Simulation summary

At the r2SCAN meta-GGA level, BeZn₃S₄ [P3m1] (ε_biax = -2% in the (112̄0) plane) shows an average volume per atom of 17.9 Å³/atom.
According to DFT (PBEsol), CsW3Cl9 [P-3] (+1.6% biaxial strain in the (0001) plane) has an energy relative to the unstrained structure of 0.394 meV/atom and a ⟨σ∥⟩ (tension positive) of 0.249 GPa.
According to rev-vdW-DF2, an isolated sheet of Ge₂MnTe₄ (remark: doubtful) has a work function φ of 4.85 eV.
According to DFT-LDA, CoNiGeSi [Pm] has a shortest Ni nearest-neighbour distance of 2.236 Å and a maximum first-shell Ni–neighbour separation r_max of 2.774 Å.
According to HSE03, an isolated sheet of MoO₃ (molybdenum(VI) oxide) (uniaxially strained in-plane by +0.5%, normal to a shortest lattice vector) has a computed minimum direct band gap of 3.962 eV.
At the r2SCAN meta-GGA level, Sr₂FeSbO₆ [C2/m] shows a total magnetic moment per atom of 0.00 μB per atom.
According to r2SCAN meta-GGA, BaPbTi₂O₆ [P4/mmm] (at a pressure of 10 GPa) has a computed minimum direct band gap of 2.300 eV.
At the HSE06@PBE level, ordered PbHf₀.₅Zr₀.₅O₃ [P4/mmm] (at a pressure of 16 GPa) shows a computed Eg of 3.50 eV.